First-principles data

Compound & Symmetry & System & Method & Remark & Result \\
\hline
Ir1 O4 Ti1 & - & slab cut parallel to the (100) plane, t$_{film}$ ≈ 10 Å, surface ∥ parent {110}_tet & GGA-PBEsol & - & work function φ 5.90 eV \\
Hg2SSe & P3m1 & (11-20) surface, 8.7 Å film & PBEsol+D3 & - & EA 4.58 eV \\
Co3 Ni1 Si2 & P2$_{1}$/m, monoclinic & (010) slab, thickness t = 5.5 Å & LDA & - & average DOS within approximately ±0.2 eV of the Fermi level 1.242 states/eV per atom \\
Hg3STe2 & P3m1 & (11-20) surface, 4.5 Å film & GGA-PBEsol & - & EA 3.92 eV \\
Ga3Al2Sb5 & - & (11-20) film, about 9 Å thick ({110} on the underlying cubic axes), with Bi for the outermost Sb & PW91 & - & EA 3.51 eV \\
As1 Bi1 Se2 Te1 & R3m, rhombohedral & 2D sheet, layer count 2 & PBE+D3(BJ) & - & electron band mass 0.09 m₀ \\
Sc1 Si4 Zr3 & Imm2, orthorhombic & (100) slab, thickness t = 3.8 Å & GGA-PBE & - & surface energy 2.17 J m-2 \\
Be10 Cd1 O12 Zn1 & P1, triclinic & - & GGA-PBE & - & mean separation ⟨d⟩ between cadmium and its 4 closest neighbors 2.097 Å \\
InGaSb2 & - & (11-20) film, about 9 Å thick & GGA-PBEsol & - & lattice parameter along the a axis 7.351 Å; unit-cell parameter b 7.715 Å; nearest-neighbor distance averaged over all atoms 2.682 Å; thickness between the outermost atoms 7.543 Å \\
Ga1 In5 Pt3 & I$\bar{4}$m2, tetragonal & (100) slab, thickness t = 9.1 Å & GGA-PBE & - & surface energy 0.77 J m-2 \\
Bi1 Sb1 Se1 Te2 & - & neutral Vac$_{\mathrm{Te}}$ defect (next to 1 Bi and 2 Sb) in a sheet, supercell size: 20 atoms, reference: pure elements & GGA-PBEsol & - & defect formation energy 1.43 eV \\
sudburyite (PdSb) & P63/mmc & Pb substituting for Sb, 1 in 16 & LDA & - & lattice parameter along the a axis 4.070 Å; cell length c 5.530 Å; average nearest-neighbor distance at the 6-coordinate dopant site 2.809 Å; ΔV$_{atom}$/V$_{atom}$ 0.248 % \\
Ag1 Au1 Cu1 Sn1 & P3m1, trigonal & (11$\bar{2}$0) slab, thickness t = 6.3 Å & PET-OMAD-S (machine-learned potential) & - & surface energy 0.84 J m-2 \\
Al3 As4 In1 & R3m, rhombohedral & Sn$_{\mathrm{As}}$ defect (site 4 of 4), 25% Sn-doped & HSE & doubtful & total spin magnetic moment of the cell 0.000 μB; largest single-site spin moment (m$_{max}$) 0.000 μB \\
Al2 Cu1 & P$\bar{3}$m1, trigonal & (10$\bar{1}$0) slab, thickness t = 4.9 Å & GGA-PBE & - & work function φ 4.29 eV \\
O5 Sb1 Ta1 & C2/m, monoclinic & neutral Vac$_{\mathrm{O}}$ defect (next to 1 Sb and 2 Ta), supercell size: 28 atoms, reference: pure elements & SevenNet-0 (machine-learned potential) & - & defect formation energy 3.31 eV \\